Calculated properties

Within LDA+U, a Cu-on-Sn substitution (Cu(Sn)) in berndtite (tin disulfide) [P-3m1] (1 of 9 replaced) is found to have a net spin magnetic moment per cell of 0.924 Bohr magnetons and a largest local spin magnetic moment μ_spin of 0.204 Bohr magnetons.